Calculated properties

r2SCAN gives the Ni-Ru-Pt compound NiRu2Pt8 (C2/m) an average Bader volume of Ni of 10.1 Å³, an average Bader volume of Ru of 13.0 Å³ and an average Bader volume of Pt of 15.6 Å³.

r2SCAN+rVV10 gives Rb4PdP2S8 (P-1) a P-site V_zz of 2.64 ×10²¹ V/m² and an EFG asymmetry parameter η at the P site of 0.83.

r2SCAN gives HoIrGe (Pnma) a reflectivity (450 nm) of 41 %, a reflectivity (550 nm) of 42 %, a reflectivity (633 nm) of 42 % and a reflectivity (650 nm) of 43 %.

r2SCAN predicts that the Ru-Cu-Zn compound RuCu2Zn5 (I4/mmm) has an average Bader volume of Ru of 17.3 Å³, an average Bader volume of Cu of 12.7 Å³ and an average Bader volume of Zn of 12.1 Å³.

r2SCAN gives Ba3Mg2PuO9 (P-3m1) a Pu–O nearest-neighbor distance of 2.00 Å, a Mg–O nearest-neighbor distance of 2.04 Å and a Ba–O nearest-neighbor distance of 2.78 Å.

r2SCAN gives SrY3(BO3)4 (R32) a fractional change in magnetic moment per fractional change in volume of 0.16 and a bulk modulus under hydrostatic loading of 110 GPa.

r2SCAN+rVV10 gives C4H8CuO6 (P-1) a shear modulus μ of 9.0 GPa, a Young's modulus of elasticity of 23.7 GPa, a Poisson's ratio (μ) of 0.31, a theoretical density of 2.04 g/cm^3, a bulk modulus under hydrostatic loading of 20.9 GPa and an A^U of 0.90.

r2SCAN gives ScPd5Al4 (P4/mmm) a Sc 3d projected DOS at the Fermi level (states/eV per Sc atom) of 0.82, a Pd 4d projected DOS at the Fermi level (states/eV per Pd atom) of 0.23 and an Al 3p projected DOS at the Fermi level (states/eV per Al atom) of 0.31.

r2SCAN+U gives the zinc indium molybdenum oxide ZnInMoO4 (Imma) a Mo 4d orbital occupancy per atom of 4.1, a band center ε_4d − E_VBM of occupied Mo states of -2.49 eV, an O 2p orbital occupancy per atom of 5.1 and a band center ε_2p − E_VBM of occupied O states of -3.55 eV.

r2SCAN predicts that the yttrium silver silicide Y2Ag3Si (Fmmm) has a Si-site V_zz of 0.87 ×10²¹ V/m² and an EFG asymmetry parameter η at the Si site of 0.38.

r2SCAN predicts that Yb2YTaO7 (Cmcm) has a calculated band gap E_g of 0.82 eV.

r2SCAN gives Y3NiRh (P21/m) a Ni-site V_zz of -2.34 ×10²¹ V/m², an EFG asymmetry parameter η at the Ni site of 0.96, a Ni quadrupolar coupling constant C_Q (absolute value) of 9.17 MHz, a highest ν_NQR(Ni) of 5.24 MHz, a Rh-site V_zz of -7.57 ×10²¹ V/m² and an EFG asymmetry parameter η at the Rh site of 0.73.

r2SCAN predicts that the strontium silver gold silicide Sr2AgAu6Si (C2/m) has an Ag 4d orbital occupancy per atom of 9.8, an E_F-referenced center of mass of the occupied Ag 4d partial DOS of -4.92 eV, an Au 5d orbital occupancy per atom of 9.7, an E_F-referenced center of mass of the occupied Au 5d partial DOS of -4.78 eV, a Si 3p orbital occupancy per atom of 3.3 and an E_F-referenced center of mass of the occupied Si 3p partial DOS of -4.08 eV.

r2SCAN gives Y5AsP4 (Immm) an average Bader charge of Y of 1.86 e, an average Bader charge of As of -1.80 e and an average Bader charge of P of -1.87 e.

r2SCAN predicts that the Sr-Zn compound SrZn2 (P63/mmc) has a reflectivity (450 nm) of 59 %, a reflectivity (550 nm) of 66 %, a reflectivity (633 nm) of 65 % and a reflectivity (650 nm) of 64 %.

r2SCAN predicts that the scandium hafnium zirconium nitride Sc3Hf2ZrN6 (C2/m) has an interband part of Im ε(ω) at a photon energy of 0.5 eV of 7.9, an interband part of Im ε(ω) at a photon energy of 0.75 eV of 2.8, an interband part of Im ε(ω) at a photon energy of 1 eV of 2.0, an interband part of Im ε(ω) at a photon energy of 1.25 eV of 1.3, an interband part of Im ε(ω) at a photon energy of 1.5 eV of 0.86 and an interband part of Im ε(ω) at a photon energy of 2 eV of 0.39.